DFT results

## Ba₂RhAuN in P4/mmm, #123
r²SCAN+rVV10 results
avg. Im ε_inter for λ from 800 to 2500 nm: 11

## V₂Fe₃ in I4/mmm, #139
r2SCAN meta-GGA results
avg. Im ε_inter for λ from 800 to 2500 nm: 35

## anilite (Cu₇S₄)
r2SCAN meta-GGA results
avg. Im ε_inter for λ from 800 to 2500 nm: 4.6

## Ca2MgIr4Ge3 in P-4m2
r2SCAN meta-GGA results
avg. Im ε_inter for λ from 800 to 2500 nm: 33